Relaxed structures from a DFT study of O2 adsorbed on chlorinated α-Al2O3(0001), with 5.1 terminal Cl and 5.1 bridging OH per nm²

They can include metastable forms and reference structures, such as a clean host or a free molecule. Learned potentials proposed many of the starting structures, and made any amorphous part.

A slab (Al56Cl14H14O86, net moment 2 μB), relaxed in r2SCAN+rVV10 with the first 49 atoms held:
170
Lattice="12.5758 0 0 -6.2879 10.891 0 0 0 29" pbc="T T F"
Cl 7.958 1.451 5
Cl 3.473 2.996 5
Cl -1.035 4.543 5
Cl 7.07 6.114 5
Cl 2.557 7.667 5
Cl -1.926 9.218 5
Cl 6.163 10.778 5.001
H 1.761 1.189 6.833
H 9.84 2.751 6.829
H 5.354 4.301 6.833
H 0.86 5.86 6.831
H -3.632 7.416 6.831
H 4.453 8.972 6.831
H -0.038 10.528 6.832
Al 7.937 1.525 7.087
Al 3.446 3.079 7.087
Al -1.046 4.635 7.087
Al 7.04 6.192 7.087
Al 2.547 7.748 7.087
Al -1.944 9.303 7.087
Al 6.141 10.86 7.087
O 1.212 1.088 7.631
O 9.296 2.645 7.631
O 4.805 4.2 7.631
O 0.312 5.756 7.629
O -4.177 7.312 7.631
O 3.905 8.868 7.629
O -0.585 10.424 7.63
O 10.987 0.624 7.8
O 3.785 1.535 7.829
O 6.496 2.179 7.801
O -0.706 3.09 7.828
O 2.005 3.735 7.8
O 7.378 4.646 7.828
O -2.487 5.291 7.801
O 2.886 6.202 7.827
O 5.598 6.847 7.8
O -1.605 7.758 7.828
O 1.106 8.403 7.801
O 6.479 9.314 7.828
O -3.385 9.959 7.801
O 1.988 10.87 7.827
Al 5.338 1.126 8.641
Al 0.847 2.682 8.64
Al 8.931 4.238 8.641
Al 4.44 5.794 8.639
Al -0.051 7.349 8.64
Al -4.543 8.906 8.641
Al 3.542 10.462 8.64
Al 2.735 0.52 8.987
Al 10.819 2.077 8.986
Al 6.328 3.632 8.987
Al 1.837 5.188 8.986
Al -2.655 6.744 8.986
Al 5.43 8.3 8.986
Al 0.938 9.855 8.986
O 4.308 0.078 9.88
O 6.746 0.546 9.913
O 9.61 0.964 9.923
O -0.184 1.634 9.879
O 2.255 2.102 9.913
O 5.119 2.52 9.924
O 7.901 3.19 9.88
O 10.339 3.658 9.913
O 0.627 4.076 9.923
O 3.41 4.746 9.879
O 5.848 5.214 9.912
O 8.711 5.632 9.924
O -1.082 6.302 9.88
O 1.357 6.769 9.912
O 4.22 7.188 9.922
O 7.002 7.858 9.88
O -3.135 8.325 9.913
O -0.271 8.743 9.923
O 2.511 9.414 9.879
O 4.95 9.881 9.912
O -4.763 10.299 9.924
Al 12.562 0.003 10.737
Al 8.071 1.559 10.737
Al 3.58 3.115 10.737
Al -0.912 4.671 10.737
Al 7.173 6.227 10.737
Al 2.682 7.783 10.736
Al -1.81 9.338 10.737
Al 5.408 1.03 11.245
Al 0.916 2.585 11.245
Al 9.001 4.141 11.245
Al 4.51 5.697 11.244
Al 0.018 7.253 11.245
Al -4.473 8.809 11.245
Al 3.611 10.365 11.245
O 8.36 0.068 12.058
O 11.224 0.488 12.069
O 1.087 0.955 12.103
O 3.869 1.623 12.059
O 6.733 2.044 12.07
O 9.172 2.511 12.103
O -0.623 3.18 12.058
O 2.241 3.599 12.069
O 4.681 4.066 12.103
O 7.462 4.736 12.059
O -2.25 5.155 12.07
O 0.189 5.622 12.103
O 2.971 6.292 12.058
O 5.834 6.711 12.07
O 8.273 7.178 12.104
O -1.521 7.847 12.058
O 1.343 8.267 12.069
O 3.783 8.734 12.103
O 6.563 9.403 12.059
O -3.148 9.823 12.07
O -0.709 10.29 12.103
Al 2.659 0.512 13.002
Al 10.744 2.068 13.001
Al 6.253 3.624 13.002
Al 1.762 5.18 13.001
Al -2.73 6.736 13.001
Al 5.354 8.292 13.002
Al 0.863 9.848 13.002
Al 8.14 1.464 13.336
Al 3.649 3.019 13.336
Al -0.842 4.575 13.337
Al 7.242 6.131 13.337
Al 2.751 7.686 13.336
Al -1.74 9.242 13.336
Al -6.232 10.798 13.336
O 6.983 0.412 14.182
O 9.692 1.05 14.154
O 2.492 1.968 14.182
O 5.201 2.606 14.155
O -2 3.524 14.182
O 0.71 4.161 14.155
O 6.085 5.08 14.183
O 8.794 5.718 14.155
O 1.594 6.635 14.182
O 4.303 7.273 14.155
O -2.898 8.191 14.182
O -0.189 8.829 14.154
O 5.186 9.747 14.182
O -4.681 10.385 14.154
O -0.31 1.498 14.357
O 7.775 3.055 14.358
O 3.283 4.61 14.356
O -1.207 6.166 14.359
O 6.877 7.723 14.359
O 2.385 9.278 14.359
O -2.106 10.833 14.359
Al 5.541 1.063 14.899
Al 1.049 2.619 14.898
Al 9.134 4.175 14.899
Al 4.642 5.729 14.898
Al 0.152 7.287 14.899
Al -4.339 8.843 14.899
Al 3.744 10.399 14.898
H 11.723 1.39 15.158
H 7.232 2.945 15.159
H 2.74 4.502 15.157
H -1.751 6.058 15.159
H 6.334 7.614 15.159
H 1.843 9.168 15.159
H -2.648 10.723 15.16
Cl 5.536 1.149 16.985
Cl 1.039 2.699 16.985
Cl 9.127 4.262 16.986
Cl 4.628 5.804 16.985
Cl 0.153 7.376 16.985
Cl -4.337 8.934 16.985
Cl 3.737 10.489 16.984
O 5.569 8.377 19.16
O 4.457 8.202 19.59

A slab (Al56Cl14H14O86, net moment 2 μB), relaxed in r2SCAN+rVV10 with the first 49 atoms held:
170
Lattice="12.5758 0 0 -6.2879 10.891 0 0 0 29" pbc="T T F"
Cl 7.958 1.451 5
Cl 3.473 2.996 5
Cl -1.035 4.543 5
Cl 7.07 6.114 5
Cl 2.557 7.667 5
Cl -1.926 9.218 5
Cl 6.163 10.778 5.001
H 1.761 1.189 6.833
H 9.84 2.751 6.829
H 5.354 4.301 6.833
H 0.86 5.86 6.831
H -3.632 7.416 6.831
H 4.453 8.972 6.831
H -0.038 10.528 6.832
Al 7.937 1.525 7.087
Al 3.446 3.079 7.087
Al -1.046 4.635 7.087
Al 7.04 6.192 7.087
Al 2.547 7.748 7.087
Al -1.944 9.303 7.087
Al 6.141 10.86 7.087
O 1.212 1.088 7.631
O 9.296 2.645 7.631
O 4.805 4.2 7.631
O 0.312 5.756 7.629
O -4.177 7.312 7.631
O 3.905 8.868 7.629
O -0.585 10.424 7.63
O 10.987 0.624 7.8
O 3.785 1.535 7.829
O 6.496 2.179 7.801
O -0.706 3.09 7.828
O 2.005 3.735 7.8
O 7.378 4.646 7.828
O -2.487 5.291 7.801
O 2.886 6.202 7.827
O 5.598 6.847 7.8
O -1.605 7.758 7.828
O 1.106 8.403 7.801
O 6.479 9.314 7.828
O -3.385 9.959 7.801
O 1.988 10.87 7.827
Al 5.338 1.126 8.641
Al 0.847 2.682 8.64
Al 8.931 4.238 8.641
Al 4.44 5.794 8.639
Al -0.051 7.349 8.64
Al -4.543 8.906 8.641
Al 3.542 10.462 8.64
Al 2.735 0.52 8.987
Al 10.819 2.076 8.987
Al 6.328 3.631 8.987
Al 1.837 5.187 8.986
Al -2.656 6.744 8.985
Al 5.429 8.301 8.987
Al 0.938 9.855 8.985
O 4.309 0.077 9.878
O 6.749 0.545 9.914
O 9.612 0.965 9.927
O -0.185 1.634 9.883
O 2.253 2.102 9.912
O 5.121 2.52 9.921
O 7.902 3.188 9.882
O 10.339 3.657 9.914
O 0.626 4.074 9.924
O 3.41 4.745 9.877
O 5.848 5.215 9.911
O 8.711 5.632 9.922
O -1.083 6.301 9.878
O 1.356 6.767 9.908
O 4.219 7.188 9.921
O 7.001 7.86 9.879
O -3.136 8.326 9.911
O -0.272 8.743 9.921
O 2.512 9.415 9.878
O 4.952 9.885 9.917
O -4.763 10.3 9.925
Al 12.564 0.006 10.745
Al 8.072 1.557 10.741
Al 3.58 3.113 10.734
Al -0.913 4.672 10.736
Al 7.173 6.228 10.733
Al 2.679 7.783 10.731
Al -1.81 9.337 10.735
Al 5.412 1.028 11.244
Al 0.914 2.589 11.248
Al 9 4.139 11.245
Al 4.509 5.697 11.244
Al 0.017 7.251 11.242
Al -4.477 8.812 11.244
Al 3.614 10.366 11.247
O 3.873 1.624 12.048
O 8.367 0.07 12.065
O 11.223 0.493 12.09
O 1.083 0.955 12.104
O 6.737 2.042 12.07
O 9.174 2.51 12.117
O -0.63 3.177 12.064
O 2.242 3.601 12.069
O 4.683 4.065 12.099
O 7.461 4.735 12.054
O -2.253 5.153 12.068
O 0.185 5.621 12.099
O 2.969 6.286 12.057
O 5.833 6.713 12.068
O 8.271 7.181 12.098
O -1.523 7.848 12.054
O 1.342 8.263 12.058
O 3.786 8.733 12.1
O 6.562 9.408 12.066
O -3.148 9.823 12.066
O -0.706 10.288 12.103
Al 2.662 0.511 12.989
Al 10.741 2.073 13.014
Al 6.255 3.623 12.996
Al 1.756 5.177 13.008
Al -2.733 6.74 12.993
Al 5.354 8.295 13.005
Al 0.867 9.841 13.003
Al 8.145 1.46 13.347
Al 3.657 3.019 13.33
Al -0.853 4.577 13.334
Al 7.236 6.133 13.329
Al 2.748 7.679 13.324
Al -1.739 9.242 13.336
Al -6.23 10.809 13.352
O 5.206 2.602 14.15
O 0.695 4.164 14.142
O 8.79 5.724 14.139
O 6.985 0.409 14.185
O 9.701 1.048 14.19
O 2.499 1.957 14.153
O -2.007 3.529 14.202
O 6.083 5.078 14.175
O 1.591 6.635 14.18
O 4.298 7.274 14.15
O -2.9 8.192 14.179
O -0.191 8.824 14.154
O 5.19 9.754 14.199
O -4.675 10.385 14.154
O -1.216 6.17 14.347
O 2.366 9.275 14.305
O -0.273 1.514 14.414
O 7.775 3.053 14.362
O 3.287 4.596 14.375
O 6.873 7.721 14.359
O -2.102 10.832 14.357
Al 5.543 1.061 14.899
Al 1.097 2.648 14.899
Al 9.117 4.191 14.898
Al 4.64 5.73 14.897
Al 0.148 7.281 14.898
Al -4.341 8.84 14.895
Al 3.726 10.37 14.898
H -1.763 6.074 15.146
H 1.859 9.159 15.129
H 11.717 1.426 15.185
H 7.219 2.955 15.155
H 2.789 4.427 15.202
H 6.336 7.601 15.163
H -2.655 10.728 15.151
Cl 1.543 3.004 16.922
Cl 5.544 1.158 16.986
Cl 8.992 4.388 16.978
Cl 4.696 5.853 16.982
Cl 0.096 7.329 16.986
Cl -4.355 8.938 16.984
Cl 3.505 10.155 16.971
O 11.108 2.111 17.077
O 11.248 1.954 18.261

A slab (Al56Cl14H14O86, net moment 2 μB), relaxed in r2SCAN+rVV10 with the first 49 atoms held:
170
Lattice="12.5758 0 0 -6.2879 10.891 0 0 0 29" pbc="T T F"
Cl 7.958 1.451 5
Cl 3.473 2.996 5
Cl -1.035 4.543 5
Cl 7.07 6.114 5
Cl 2.557 7.667 5
Cl -1.926 9.218 5
Cl 6.163 10.778 5.001
H 1.761 1.189 6.833
H 9.84 2.751 6.829
H 5.354 4.301 6.833
H 0.86 5.86 6.831
H -3.632 7.416 6.831
H 4.453 8.972 6.831
H -0.038 10.528 6.832
Al 7.937 1.525 7.087
Al 3.446 3.079 7.087
Al -1.046 4.635 7.087
Al 7.04 6.192 7.087
Al 2.547 7.748 7.087
Al -1.944 9.303 7.087
Al 6.141 10.86 7.087
O 1.212 1.088 7.631
O 9.296 2.645 7.631
O 4.805 4.2 7.631
O 0.312 5.756 7.629
O -4.177 7.312 7.631
O 3.905 8.868 7.629
O -0.585 10.424 7.63
O 10.987 0.624 7.8
O 3.785 1.535 7.829
O 6.496 2.179 7.801
O -0.706 3.09 7.828
O 2.005 3.735 7.8
O 7.378 4.646 7.828
O -2.487 5.291 7.801
O 2.886 6.202 7.827
O 5.598 6.847 7.8
O -1.605 7.758 7.828
O 1.106 8.403 7.801
O 6.479 9.314 7.828
O -3.385 9.959 7.801
O 1.988 10.87 7.827
Al 5.338 1.126 8.641
Al 0.847 2.682 8.64
Al 8.931 4.238 8.641
Al 4.44 5.794 8.639
Al -0.051 7.349 8.64
Al -4.543 8.906 8.641
Al 3.542 10.462 8.64
Al 2.734 0.521 8.986
Al 10.819 2.078 8.986
Al 6.327 3.632 8.986
Al 1.837 5.187 8.986
Al -2.655 6.744 8.987
Al 5.43 8.299 8.986
Al 0.938 9.855 8.986
O 4.306 0.078 9.879
O 6.746 0.544 9.909
O 9.609 0.965 9.922
O -0.185 1.636 9.879
O 2.254 2.102 9.911
O 5.118 2.52 9.921
O 7.902 3.192 9.879
O 10.341 3.662 9.918
O 0.627 4.076 9.925
O 3.411 4.745 9.877
O 5.85 5.213 9.913
O 8.713 5.632 9.928
O -1.084 6.302 9.883
O 1.355 6.769 9.911
O 4.222 7.188 9.92
O 7.004 7.856 9.882
O -3.135 8.324 9.914
O -0.273 8.742 9.924
O 2.512 9.413 9.878
O 4.95 9.882 9.911
O -4.763 10.3 9.922
Al 12.562 0.005 10.733
Al 8.069 1.56 10.732
Al 3.58 3.114 10.735
Al -0.91 4.673 10.744
Al 7.173 6.224 10.741
Al 2.682 7.781 10.733
Al -1.811 9.339 10.736
Al 5.407 1.028 11.243
Al 0.913 2.588 11.243
Al 9.004 4.142 11.248
Al 4.514 5.695 11.243
Al 0.015 7.256 11.247
Al -4.474 8.807 11.245
Al 3.61 10.364 11.244
O 2.975 6.291 12.047
O 8.359 0.062 12.058
O 11.223 0.49 12.068
O 1.085 0.958 12.097
O 3.867 1.625 12.054
O 6.732 2.039 12.059
O 9.175 2.51 12.1
O -0.624 3.184 12.065
O 2.242 3.6 12.066
O 4.684 4.065 12.103
O 7.468 4.738 12.065
O -2.251 5.16 12.09
O 0.185 5.623 12.103
O 5.838 6.709 12.069
O 8.275 7.178 12.116
O -1.528 7.844 12.064
O 1.344 8.269 12.068
O 3.785 8.733 12.098
O 6.562 9.403 12.054
O -3.151 9.821 12.068
O -0.713 10.289 12.1
Al 2.657 0.516 12.993
Al 10.744 2.071 13.006
Al 6.257 3.618 13.003
Al 1.764 5.179 12.988
Al -2.733 6.741 13.013
Al 5.356 8.291 12.996
Al 0.858 9.845 13.009
Al 8.138 1.455 13.325
Al 3.65 3.019 13.336
Al 7.246 6.127 13.347
Al 2.759 7.687 13.329
Al -1.751 9.245 13.335
Al 6.338 10.801 13.329
Al -0.84 4.585 13.352
O 4.308 7.269 14.149
O -0.204 8.831 14.142
O -4.684 10.392 14.138
O 6.981 0.412 14.18
O 9.688 1.05 14.151
O 2.49 1.968 14.179
O 5.199 2.601 14.154
O -1.996 3.531 14.199
O 0.715 4.161 14.154
O 6.087 5.077 14.185
O 8.803 5.716 14.189
O 1.601 6.624 14.152
O -2.906 8.196 14.202
O 5.184 9.746 14.175
O 7.756 3.051 14.306
O -2.114 10.837 14.347
O -0.314 1.498 14.358
O 3.288 4.609 14.356
O -1.17 6.181 14.415
O 6.877 7.721 14.361
O 2.388 9.263 14.374
Al 5.538 1.058 14.898
Al 1.048 2.617 14.895
Al 9.116 4.147 14.898
Al 4.644 5.729 14.898
Al 0.199 7.315 14.899
Al -4.357 8.859 14.897
Al 3.742 10.397 14.897
H 7.249 2.936 15.13
H 2.734 4.504 15.149
H -2.661 10.742 15.147
H 11.726 1.377 15.162
H -1.756 6.095 15.187
H 6.321 7.623 15.155
H 1.892 9.093 15.202
Cl 0.647 7.673 16.921
Cl 5.485 1.108 16.986
Cl 1.032 2.713 16.983
Cl 8.895 3.933 16.971
Cl 4.644 5.825 16.986
Cl -4.485 9.057 16.978
Cl 3.795 10.517 16.982
O -2.365 6.778 17.079
O -2.221 6.621 18.263

A slab (Al56Cl14H14O86), relaxed in r2SCAN+rVV10 with the first 49 atoms held:
170
Lattice="12.5758 0 0 -6.2879 10.891 0 0 0 29" pbc="T T F"
Cl 7.958 1.451 5
Cl 3.473 2.996 5
Cl -1.035 4.543 5
Cl 7.07 6.114 5
Cl 2.557 7.667 5
Cl -1.926 9.218 5
Cl 6.163 10.778 5.001
H 1.761 1.189 6.833
H 9.84 2.751 6.829
H 5.354 4.301 6.833
H 0.86 5.86 6.831
H -3.632 7.416 6.831
H 4.453 8.972 6.831
H -0.038 10.528 6.832
Al 7.937 1.525 7.087
Al 3.446 3.079 7.087
Al -1.046 4.635 7.087
Al 7.04 6.192 7.087
Al 2.547 7.748 7.087
Al -1.944 9.303 7.087
Al 6.141 10.86 7.087
O 1.212 1.088 7.631
O 9.296 2.645 7.631
O 4.805 4.2 7.631
O 0.312 5.756 7.629
O -4.177 7.312 7.631
O 3.905 8.868 7.629
O -0.585 10.424 7.63
O 10.987 0.624 7.8
O 3.785 1.535 7.829
O 6.496 2.179 7.801
O -0.706 3.09 7.828
O 2.005 3.735 7.8
O 7.378 4.646 7.828
O -2.487 5.291 7.801
O 2.886 6.202 7.827
O 5.598 6.847 7.8
O -1.605 7.758 7.828
O 1.106 8.403 7.801
O 6.479 9.314 7.828
O -3.385 9.959 7.801
O 1.988 10.87 7.827
Al 5.338 1.126 8.641
Al 0.847 2.682 8.64
Al 8.931 4.238 8.641
Al 4.44 5.794 8.639
Al -0.051 7.349 8.64
Al -4.543 8.906 8.641
Al 3.542 10.462 8.64
Al 2.734 0.52 8.987
Al 10.819 2.076 8.985
Al 6.327 3.632 8.986
Al 1.837 5.188 8.986
Al -2.655 6.744 8.986
Al 5.43 8.3 8.987
Al 0.939 9.855 8.986
O 4.307 0.078 9.879
O 6.746 0.546 9.911
O 9.61 0.964 9.922
O -0.184 1.634 9.879
O 2.255 2.101 9.912
O 5.118 2.52 9.924
O 7.9 3.19 9.878
O 10.34 3.658 9.911
O 0.628 4.076 9.922
O 3.41 4.746 9.879
O 5.848 5.214 9.913
O 8.711 5.631 9.923
O -1.081 6.302 9.879
O 1.357 6.77 9.913
O 4.221 7.188 9.924
O 7.002 7.858 9.88
O -3.135 8.325 9.912
O -0.27 8.744 9.924
O 2.512 9.412 9.881
O 4.95 9.88 9.914
O -4.764 10.298 9.925
Al 12.561 0.003 10.739
Al 8.071 1.56 10.732
Al 3.579 3.116 10.736
Al -0.911 4.671 10.735
Al 7.173 6.227 10.738
Al 2.684 7.781 10.741
Al -1.811 9.338 10.735
Al 5.406 1.03 11.244
Al 0.916 2.583 11.244
Al 9 4.143 11.243
Al 4.511 5.699 11.246
Al 0.02 7.254 11.244
Al -4.476 8.809 11.247
Al 3.612 10.361 11.247
O 8.357 0.066 12.054
O 11.225 0.487 12.068
O 1.086 0.953 12.104
O 3.867 1.622 12.059
O 6.732 2.043 12.068
O 9.17 2.512 12.096
O -0.623 3.18 12.056
O 2.241 3.597 12.066
O 4.68 4.067 12.105
O 7.462 4.735 12.058
O -2.248 5.155 12.068
O 0.19 5.622 12.102
O 2.969 6.293 12.055
O 5.836 6.711 12.075
O 8.275 7.176 12.098
O -1.519 7.848 12.055
O 1.346 8.269 12.074
O 3.784 8.735 12.115
O 6.56 9.399 12.068
O -3.149 9.823 12.069
O -0.711 10.29 12.101
Al 2.656 0.509 13.005
Al 10.742 2.071 12.993
Al 6.253 3.625 13.002
Al 1.763 5.179 12.996
Al -2.729 6.736 12.995
Al 5.357 8.288 13.025
Al 0.859 9.85 12.995
Al 8.136 1.465 13.327
Al 3.647 3.014 13.335
Al -0.841 4.575 13.336
Al 7.247 6.133 13.336
Al 2.753 7.687 13.343
Al -1.74 9.241 13.335
Al 6.339 10.798 13.339
O 9.688 1.053 14.133
O 6.985 0.409 14.178
O 2.49 1.964 14.182
O 5.2 2.603 14.154
O -1.999 3.523 14.18
O 0.711 4.16 14.152
O 6.096 5.076 14.188
O 8.8 5.715 14.152
O 1.594 6.632 14.18
O 4.301 7.257 14.153
O -2.898 8.186 14.171
O -0.185 8.829 14.151
O 5.179 9.755 14.197
O -4.686 10.381 14.154
O 3.278 4.603 14.349
O -0.312 1.5 14.359
O 7.775 3.051 14.354
O -1.203 6.166 14.363
O 6.885 7.713 14.372
O 2.399 9.274 14.398
O -2.106 10.827 14.364
Al 5.542 1.059 14.897
Al 1.049 2.617 14.897
Al 9.134 4.171 14.895
Al 4.644 5.716 14.888
Al 0.155 7.287 14.897
Al -4.335 8.841 14.898
Al 3.741 10.419 14.904
H 2.717 4.509 15.139
H 11.718 1.396 15.16
H 7.233 2.94 15.156
H -1.759 6.062 15.155
H 6.378 7.515 15.188
H 1.824 9.167 15.176
H -2.636 10.698 15.171
O 4.503 5.607 16.634
O 5.529 6.622 16.767
Cl 5.559 1.148 16.984
Cl 1.046 2.712 16.984
Cl 9.112 4.256 16.983
Cl 0.187 7.404 16.983
Cl -4.185 8.988 16.978
Cl 3.708 10.814 16.988
Cl 4.791 8.17 17.15

A slab (Al56Cl14H14O86, net moment 2 μB), relaxed in r2SCAN+rVV10 with the first 49 atoms held:
170
Lattice="12.5758 0 0 -6.2879 10.891 0 0 0 29" pbc="T T F"
Cl 7.958 1.451 5
Cl 3.473 2.996 5
Cl -1.035 4.543 5
Cl 7.07 6.114 5
Cl 2.557 7.667 5
Cl -1.926 9.218 5
Cl 6.163 10.778 5.001
H 1.761 1.189 6.833
H 9.84 2.751 6.829
H 5.354 4.301 6.833
H 0.86 5.86 6.831
H -3.632 7.416 6.831
H 4.453 8.972 6.831
H -0.038 10.528 6.832
Al 7.937 1.525 7.087
Al 3.446 3.079 7.087
Al -1.046 4.635 7.087
Al 7.04 6.192 7.087
Al 2.547 7.748 7.087
Al -1.944 9.303 7.087
Al 6.141 10.86 7.087
O 1.212 1.088 7.631
O 9.296 2.645 7.631
O 4.805 4.2 7.631
O 0.312 5.756 7.629
O -4.177 7.312 7.631
O 3.905 8.868 7.629
O -0.585 10.424 7.63
O 10.987 0.624 7.8
O 3.785 1.535 7.829
O 6.496 2.179 7.801
O -0.706 3.09 7.828
O 2.005 3.735 7.8
O 7.378 4.646 7.828
O -2.487 5.291 7.801
O 2.886 6.202 7.827
O 5.598 6.847 7.8
O -1.605 7.758 7.828
O 1.106 8.403 7.801
O 6.479 9.314 7.828
O -3.385 9.959 7.801
O 1.988 10.87 7.827
Al 5.338 1.126 8.641
Al 0.847 2.682 8.64
Al 8.931 4.238 8.641
Al 4.44 5.794 8.639
Al -0.051 7.349 8.64
Al -4.543 8.906 8.641
Al 3.542 10.462 8.64
Al 2.735 0.52 8.987
Al 10.819 2.077 8.986
Al 6.328 3.632 8.987
Al 1.837 5.188 8.986
Al -2.655 6.744 8.986
Al 5.43 8.3 8.986
Al 0.938 9.855 8.986
O 4.308 0.078 9.88
O 6.746 0.546 9.913
O 9.61 0.964 9.923
O -0.184 1.634 9.879
O 2.255 2.102 9.912
O 5.119 2.52 9.924
O 7.901 3.19 9.88
O 10.339 3.658 9.912
O 0.627 4.076 9.923
O 3.41 4.746 9.879
O 5.848 5.214 9.912
O 8.711 5.632 9.924
O -1.082 6.302 9.879
O 1.357 6.769 9.912
O 4.22 7.188 9.922
O 7.002 7.858 9.88
O -3.135 8.325 9.913
O -0.271 8.743 9.923
O 2.511 9.414 9.879
O 4.95 9.881 9.912
O -4.763 10.299 9.924
Al 12.562 0.003 10.736
Al 8.071 1.559 10.737
Al 3.58 3.115 10.736
Al -0.912 4.671 10.736
Al 7.173 6.227 10.737
Al 2.681 7.783 10.736
Al -1.81 9.338 10.737
Al 5.408 1.03 11.245
Al 0.916 2.585 11.245
Al 9.001 4.141 11.245
Al 4.51 5.697 11.244
Al 0.018 7.253 11.245
Al -4.473 8.809 11.245
Al 3.611 10.365 11.245
O 8.36 0.068 12.058
O 11.224 0.488 12.069
O 1.087 0.955 12.103
O 3.868 1.624 12.058
O 6.733 2.044 12.07
O 9.172 2.51 12.103
O -0.623 3.18 12.058
O 2.241 3.599 12.069
O 4.681 4.066 12.103
O 7.461 4.736 12.059
O -2.25 5.155 12.069
O 0.189 5.622 12.103
O 2.97 6.292 12.058
O 5.834 6.711 12.07
O 8.273 7.178 12.104
O -1.521 7.847 12.059
O 1.343 8.267 12.069
O 3.782 8.734 12.103
O 6.563 9.403 12.058
O -3.148 9.823 12.07
O -0.709 10.29 12.103
Al 2.659 0.512 13.001
Al 10.744 2.068 13.001
Al 6.253 3.624 13.002
Al 1.761 5.18 13.001
Al -2.73 6.736 13.002
Al 5.354 8.292 13.001
Al 0.863 9.848 13.001
Al 8.14 1.463 13.336
Al 3.649 3.019 13.336
Al -0.843 4.575 13.336
Al 7.242 6.131 13.337
Al 2.75 7.687 13.336
Al -1.74 9.243 13.336
Al -6.232 10.799 13.336
O 6.983 0.412 14.182
O 9.692 1.05 14.155
O 2.491 1.968 14.182
O 5.2 2.606 14.154
O -2 3.523 14.181
O 0.709 4.161 14.154
O 6.084 5.08 14.183
O 8.794 5.717 14.155
O 1.593 6.635 14.182
O 4.303 7.274 14.154
O -2.898 8.191 14.182
O -0.189 8.829 14.155
O 5.186 9.747 14.181
O -4.681 10.385 14.154
O -0.31 1.499 14.357
O 7.774 3.055 14.358
O 3.282 4.61 14.356
O -1.208 6.166 14.358
O 6.877 7.722 14.359
O 2.385 9.278 14.357
O -2.106 10.834 14.358
Al 5.541 1.063 14.899
Al 1.05 2.619 14.898
Al 9.134 4.175 14.899
Al 4.641 5.73 14.897
Al 0.152 7.286 14.898
Al -4.34 8.843 14.898
Al 3.745 10.398 14.899
H 11.723 1.39 15.158
H 7.232 2.945 15.159
H 2.74 4.502 15.157
H -1.75 6.056 15.159
H 6.333 7.614 15.158
H 1.842 9.169 15.158
H -2.649 10.724 15.159
Cl 5.536 1.15 16.985
Cl 1.043 2.704 16.985
Cl 9.129 4.258 16.985
Cl 4.624 5.811 16.984
Cl 0.145 7.371 16.985
Cl -4.342 8.936 16.985
Cl 3.741 10.48 16.985
O 7.342 6.3 19.191
O 6.593 7.168 19.564
